Calculated properties

Sr2ZnTeS5 (Cmc21) by r2SCAN => electron mass (along a) 0.16 m_e, electron mass (along c) 0.58 m_e
Tc$_3$LaO$_{12}$ (R3c) by r2SCAN => electron mass (in the ab plane) 10 m_e, electron mass (along c) 7.5 m_e